Q: What does r2SCAN meta-GGA give for monoclinic Ba1 Ge2 Se8 Sr3 (Pm) (remark: doubtful: the cell and its end members may not have kept one structure)?
A: The E_mix (ref. Ba2GeSe4 and Sr2GeSe4, both P21/m) is 11.45 meV per atom.